First-principles data

We ran r²SCAN on ReMoO6 (Cmmm, no. 65) (+1.5% biaxial strain parallel to (100)) (remark: doubtful) and found that its density of electronic states g(E) within roughly 0.4 eV on either side of the Fermi level is 0.218 states/eV per atom.